First-principles data

r²SCAN gives Ac₂TeSF₂ [P3̄m1] an effective hole mass parallel to the ab plane of 0.77 m_e and a hole effective mass along the c axis of 5.3 m_e.
r2SCAN+rVV10 predicts that C₇H₁₁NO₄ [P2₁] has a hole mass m_h at 20 degrees from [101] of 1.8 m_e, a b-axis hole effective mass of 7.4 m_e and a hole mass m_h at 11 degrees from [101̄] of 14 m_e.
r²SCAN gives CuCrHfS₄ [Imma] an effective mass of holes in the a direction of 0.72 m_e, a b-axis hole effective mass of 0.89 m_e and a hole effective mass along the c axis of 0.91 m_e.
r2SCAN+rVV10 gives NpI4Cl [I4/m] an effective hole mass parallel to the ab plane of 7.4 m_e and a hole effective mass along the c axis of 3.3 m_e.
r²SCAN gives PbAl2O5 [Cmcm] a hole effective mass along the c axis of 0.75 m_e, a b-axis hole effective mass of 5.0 m_e and an effective mass of holes in the a direction of 7.7 m_e.
r²SCAN predicts that Na₅EuNbP₄ [Cc] has an effective hole mass along the ab-plane normal of 22 m_e.
r²SCAN gives NaSr3NbO6 [R-3c] an effective hole mass parallel to the ab plane of 4.3 m_e and a hole effective mass along the c axis of 3.4 m_e.
r²SCAN gives Li₄ZnTeO₆ [C2] a hole mass m_h at 5 degrees from [101] of 1.8 m_e, a b-axis hole effective mass of 2.4 m_e and a hole mass m_h at 4 degrees from [101̄] of 17 m_e.
r2SCAN+rVV10 predicts that Nd₂B₆O₁₀(OH)₄·H₂O [C2/c] has a b-axis hole effective mass of 4.8 m_e and a hole effective mass along the c axis of 9.1 m_e.
r²SCAN predicts that Li₃TbY₂Se₆ [C2/m] has an effective hole mass along the ab-plane normal of 0.35 m_e, an effective mass of holes in the a direction of 1.9 m_e and a b-axis hole effective mass of 1.9 m_e.
r2SCAN+U gives CrH₂P₃O₁₀ [P2₁/c] a b-axis hole effective mass of 5.9 m_e and an effective mass of holes at 14° to the bc-plane normal of 26 m_e.
r²SCAN predicts that BaPbCr2O8 [C2/m] has a hole mass m_h at 13 degrees from [101] of 3.3 m_e, a b-axis hole effective mass of 11 m_e and a hole mass m_h at 13 degrees from [101̄] of 13 m_e.
r²SCAN gives olivine-type CaYGaO4 [Pnma] a b-axis hole effective mass of 1.6 m_e, an effective mass of holes in the a direction of 5.2 m_e and a hole effective mass along the c axis of 5.7 m_e.
r2SCAN+rVV10 gives RbK₅O₂Cl₂ [Amm2] a b-axis hole effective mass of 0.77 m_e, an effective mass of holes in the a direction of 6.5 m_e and a hole effective mass along the c axis of 11 m_e.
r²SCAN predicts that CsHSO4 [P21/c] has a hole mass 8° off the c-axis of 26 m_e.
r2SCAN+rVV10 gives BaAs₂S₄ [Cc] a m*_h (∥ [101̄]) of 1.8 m_e, a hole mass m_h at 2 degrees from [101] of 2.6 m_e and a b-axis hole effective mass of 5.8 m_e.
r2SCAN+U gives CaNiSc₄O₈ [R3m] an effective hole mass parallel to the ab plane of 26 m_e and a hole effective mass along the c axis of 12 m_e.
r²SCAN gives Nd(SO4)Cl [P21/c] an effective mass of holes in the a direction of 0.83 m_e, a b-axis hole effective mass of 8.9 m_e and an effective hole mass along the ab-plane normal of 9.0 m_e.
r2SCAN+U+rVV10 gives CsCrVCl₆ [P312] an effective hole mass parallel to the ab plane of 40 m_e.
r2SCAN+rVV10 gives Bi(HSeO₃)(SeO₃) [Cc] a b-axis hole effective mass of 2.1 m_e, an effective mass of holes in the a direction of 3.1 m_e and a hole effective mass along the c axis of 34 m_e.
r²SCAN predicts that Al₂GeO₅ [Cmcm] has a b-axis hole effective mass of 1.4 m_e, a hole effective mass along the c axis of 3.2 m_e and an effective mass of holes in the a direction of 6.3 m_e.
r²SCAN gives BeS [P63mc] an effective hole mass parallel to the ab plane of 1.0 m_e and a hole effective mass along the c axis of 1.4 m_e.
r2SCAN+rVV10 predicts that ZnN₄H₈Cl₂ [C2/m] has a m_h* (5° from c*) of 1.2 m_e, a m* of holes at 5° from the a-axis of 3.8 m_e and a b-axis hole effective mass of 5.2 m_e.
r2SCAN+rVV10 gives C₁₁H₉Cl₂NO₆ [P1̄] a hole mass m_h at 14 degrees from [110] of 5.3 m_e and a hole mass m_h at 3 degrees from [11̄0] of 7.6 m_e.